| Formula | System | Method | Remark | Log10 of the net rate per site in s⁻¹, ignoring competing reactions (150 °C) | Log10 of the net rate per site in s⁻¹, ignoring competing reactions (250 °C) | Log10 of the net rate per site in s⁻¹, ignoring competing reactions (350 °C) |
|---|---|---|---|---|---|---|
| SiO2 (amorphous, dried, strained exposed Si, 1.4 free OH/nm²) | reaction [C6H5N]H* + Ru(EtCp)2 → [C6H5N]Ru(EtCp)* + EtCpH (Ru(EtCp)2 = bis(ethylcyclopentadienyl)ruthenium) at a full inhibitor layer of aniline (bound by aniline → C6H6N* + H*; 1.4 per nm²), less one molecule per cell,, 1.45 nm² slab cell, gas phase at 10 Pa | transition-state theory on rev-vdW-DF2//r²SCAN+rVV10 | not checked against measurements; crowded by its periodic images; one patch of a glass that a learned potential made; the slab has a lower form; with estimated vibrations | -25.9 | -21.6 | -18.6 |